DFT results

Ti3WN4 (Pm-3m) | r2SCAN | Ti 3d partial density of states at the Fermi level per eV per Ti atom 0.72 | W 5d partial density of states at the Fermi level per eV per W atom 1.08 | N 2p partial density of states at the Fermi level per eV per N atom 0.15
FrInPb (P4/nmm) | r2SCAN | In 5s partial density of states at the Fermi level per eV per In atom 0.097 | In 5p partial density of states at the Fermi level per eV per In atom 0.17 | Pb 6s partial density of states at the Fermi level per eV per Pb atom 0.015 | Pb 6p partial density of states at the Fermi level per eV per Pb atom 0.44
Ca3Ru2Zn9 (Immm) | r2SCAN | Ca 3d partial density of states at the Fermi level per eV per Ca atom 0.41 | Ru 4d partial density of states at the Fermi level per eV per Ru atom 0.77 | Zn 3d partial density of states at the Fermi level per eV per Zn atom 0.009
Y5Rh2Cu (I4/mcm) | r2SCAN | Y 4d partial density of states at the Fermi level per eV per Y atom 0.72 | Rh 4d partial density of states at the Fermi level per eV per Rh atom 0.20 | Cu 3d partial density of states at the Fermi level per eV per Cu atom 0.071
MgRhGe (I4/mmm) | r2SCAN | Rh 4d partial density of states at the Fermi level per eV per Rh atom 0.18 | Ge 4s partial density of states at the Fermi level per eV per Ge atom 0.019 | Ge 4p partial density of states at the Fermi level per eV per Ge atom 0.36
Sc4Rh2PdCu (R-3m) | r2SCAN | Sc 3d partial density of states at the Fermi level per eV per Sc atom 0.50 | Rh 4d partial density of states at the Fermi level per eV per Rh atom 0.38 | Pd 4d partial density of states at the Fermi level per eV per Pd atom 0.16 | Cu 3d partial density of states at the Fermi level per eV per Cu atom 0.12
CrIrO4 (I4_1md) | r²SCAN+U | Cr 3d partial density of states at the Fermi level per eV per Cr atom 0.32 | Ir 5d partial density of states at the Fermi level per eV per Ir atom 0.70 | O 2p partial density of states at the Fermi level per eV per O atom 0.24
Ca3Cu2Ga3 (Cmcm) | r2SCAN | Ca 3d partial density of states at the Fermi level per eV per Ca atom 0.48 | Cu 3d partial density of states at the Fermi level per eV per Cu atom 0.12 | Ga 4s partial density of states at the Fermi level per eV per Ga atom 0.034 | Ga 4p partial density of states at the Fermi level per eV per Ga atom 0.78
Y6Ag5In (Cmmm) | r2SCAN | Y 4d partial density of states at the Fermi level per eV per Y atom 0.72 | Ag 4d partial density of states at the Fermi level per eV per Ag atom 0.049 | In 5s partial density of states at the Fermi level per eV per In atom 0.018 | In 5p partial density of states at the Fermi level per eV per In atom 0.53
LaPt4ZnAl2 (R-3m) | r2SCAN | La 5d partial density of states at the Fermi level per eV per La atom 0.46 | La 4f partial density of states at the Fermi level per eV per La atom 0.079 | Pt 5d partial density of states at the Fermi level per eV per Pt atom 0.16 | Zn 3d partial density of states at the Fermi level per eV per Zn atom 0.009 | Al 3p partial density of states at the Fermi level per eV per Al atom 0.38
La2Ir4InSb3 (P-4m2) | r2SCAN | La 5d partial density of states at the Fermi level per eV per La atom 0.74 | La 4f partial density of states at the Fermi level per eV per La atom 0.10 | Ir 5d partial density of states at the Fermi level per eV per Ir atom 0.61 | In 5s partial density of states at the Fermi level per eV per In atom 0.058 | In 5p partial density of states at the Fermi level per eV per In atom 0.48 | Sb 5s partial density of states at the Fermi level per eV per Sb atom 0.030
La2Ni4In5 (Fmmm) | r2SCAN | La 5d partial density of states at the Fermi level per eV per La atom 0.69 | La 4f partial density of states at the Fermi level per eV per La atom 0.098 | Ni 3d partial density of states at the Fermi level per eV per Ni atom 0.67 | In 5s partial density of states at the Fermi level per eV per In atom 0.048 | In 5p partial density of states at the Fermi level per eV per In atom 0.44
Pt2CuSi4 (Cc) | r2SCAN | Pt 5d partial density of states at the Fermi level per eV per Pt atom 0.11 | Cu 3d partial density of states at the Fermi level per eV per Cu atom 0.090 | Si 3p partial density of states at the Fermi level per eV per Si atom 0.25
Mg2Ga13 (R-3m) | r2SCAN | Ga 4s partial density of states at the Fermi level per eV per Ga atom 0.10 | Ga 4p partial density of states at the Fermi level per eV per Ga atom 0.33
ReOF3 (P42/mnm) | r²SCAN+rVV10 | Re 5d partial density of states at the Fermi level per eV per Re atom 0.86 | O 2p partial density of states at the Fermi level per eV per O atom 0.12 | F 2p partial density of states at the Fermi level per eV per F atom 0.082
ZrRh2Pt (P4/mmm) | r2SCAN | Zr 4d partial density of states at the Fermi level per eV per Zr atom 0.26 | Rh 4d partial density of states at the Fermi level per eV per Rh atom 0.73 | Pt 5d partial density of states at the Fermi level per eV per Pt atom 0.42
Y12Ni6Pb (Im-3) | r2SCAN | Y 4d partial density of states at the Fermi level per eV per Y atom 0.84 | Ni 3d partial density of states at the Fermi level per eV per Ni atom 0.43 | Pb 6s partial density of states at the Fermi level per eV per Pb atom 0.015 | Pb 6p partial density of states at the Fermi level per eV per Pb atom 0.38
Ti3NS3 (P21/m) | r2SCAN | Ti 3d partial density of states at the Fermi level per eV per Ti atom 0.89 | N 2p partial density of states at the Fermi level per eV per N atom 0.067 | S 3p partial density of states at the Fermi level per eV per S atom 0.10
Pa6C5H (C2/m) | r2SCAN | Pa 6d partial density of states at the Fermi level per eV per Pa atom 0.38 | Pa 5f partial density of states at the Fermi level per eV per Pa atom 0.75 | C 2p partial density of states at the Fermi level per eV per C atom 0.070 | H 1s partial density of states at the Fermi level per eV per H atom 0.004
Ba2Mg4Sn3Bi (P-4m2) | r2SCAN | Ba 5d partial density of states at the Fermi level per eV per Ba atom 0.085 | Sn 5s partial density of states at the Fermi level per eV per Sn atom 0.014 | Sn 5p partial density of states at the Fermi level per eV per Sn atom 0.34 | Bi 6s partial density of states at the Fermi level per eV per Bi atom 0.036 | Bi 6p partial density of states at the Fermi level per eV per Bi atom 0.25
ScPd2Ge3 (I4/mmm) | r2SCAN | Sc 3d partial density of states at the Fermi level per eV per Sc atom 0.72 | Pd 4d partial density of states at the Fermi level per eV per Pd atom 0.40 | Ge 4s partial density of states at the Fermi level per eV per Ge atom 0.037 | Ge 4p partial density of states at the Fermi level per eV per Ge atom 0.29
ScNi2RuB (P4/mmm) | r2SCAN | Sc 3d partial density of states at the Fermi level per eV per Sc atom 0.013 | Ni 3d partial density of states at the Fermi level per eV per Ni atom 0.15 | Ru 4d partial density of states at the Fermi level per eV per Ru atom 0.12 | B 2p partial density of states at the Fermi level per eV per B atom 0.041
CuAuZnAl (F-43m) | r2SCAN | Cu 3d partial density of states at the Fermi level per eV per Cu atom 0.049 | Au 5d partial density of states at the Fermi level per eV per Au atom 0.046 | Zn 3d partial density of states at the Fermi level per eV per Zn atom 0.006 | Al 3p partial density of states at the Fermi level per eV per Al atom 0.27
FeCo4Zn (Cmmm) | r2SCAN | Fe 3d partial density of states at the Fermi level per eV per Fe atom 0.26 | Co 3d partial density of states at the Fermi level per eV per Co atom 0.81 | Zn 3d partial density of states at the Fermi level per eV per Zn atom 0.025
LaCuIn6 (P4/mmm) | r2SCAN | La 5d partial density of states at the Fermi level per eV per La atom 0.40 | La 4f partial density of states at the Fermi level per eV per La atom 0.22 | Cu 3d partial density of states at the Fermi level per eV per Cu atom 0.035 | In 5s partial density of states at the Fermi level per eV per In atom 0.063 | In 5p partial density of states at the Fermi level per eV per In atom 0.19
NiRhAs6 (C2/m) | r2SCAN | Ni 3d partial density of states at the Fermi level per eV per Ni atom 0.83 | Rh 4d partial density of states at the Fermi level per eV per Rh atom 0.39 | As 4s partial density of states at the Fermi level per eV per As atom 0.068 | As 4p partial density of states at the Fermi level per eV per As atom 0.22
Ba2AuIn12 (P4/nbm) | r2SCAN | Ba 5d partial density of states at the Fermi level per eV per Ba atom 0.38 | Au 5d partial density of states at the Fermi level per eV per Au atom 0.076 | In 5s partial density of states at the Fermi level per eV per In atom 0.064 | In 5p partial density of states at the Fermi level per eV per In atom 0.28
K3MgBr6 (Cmc21) | r²SCAN+rVV10 | Br 4p partial density of states at the Fermi level per eV per Br atom 0.10
Li2TiOsO6 (R3) | r2SCAN | Ti 3d partial density of states at the Fermi level per eV per Ti atom 0.13 | Os 5d partial density of states at the Fermi level per eV per Os atom 1.26 | O 2p partial density of states at the Fermi level per eV per O atom 0.23
Nb2Pd9Zn (P4/mmm) | r2SCAN | Nb 4d partial density of states at the Fermi level per eV per Nb atom 0.79 | Pd 4d partial density of states at the Fermi level per eV per Pd atom 0.078 | Zn 3d partial density of states at the Fermi level per eV per Zn atom 0.001
B2 TbZn | r2SCAN | Tb 5d partial density of states at the Fermi level per eV per Tb atom 1.43 | Zn 3d partial density of states at the Fermi level per eV per Zn atom 0.022
ScHf4N5 (I4/m) | r2SCAN | Sc 3d partial density of states at the Fermi level per eV per Sc atom 0.39 | Hf 5d partial density of states at the Fermi level per eV per Hf atom 0.44 | N 2p partial density of states at the Fermi level per eV per N atom 0.093